Computed values

Compound & System & Theory & Shortest bond from adsorbate F to surface Ir [Å] \\
\hline
ClF$_3$ on the bare iridium (111) surface & coverage 0.98 per nm², reacted: split into Cl (on Ir) and 3 × F (on Ir), 3 Cl-F bonds opened & vdW-DF2 & 2.00 \\